First-principles data

We ran r2SCAN on a Zn atom (bonded to 4 O; 2.78 Å from the defect) at an O vacancy holding two H (charge +2; as one H on metal and a hydroxyl; the missing O was bonded to 1 In, 1 Ga and 1 Zn; nearest metals Zn at 1.9 Å, Ga at 2.0 Å, In at 2.5 Å, Ga at 2.7 Å and Ga at 3.1 Å) in InGaZnO4 in the amorphous phase (remark: such values missed their lab check; a learned potential made the glass) and found that its nuclear quadrupole coupling constant C_Q of ⁶⁷Zn is -19.3 MHz and its η (EFG) is 0.89.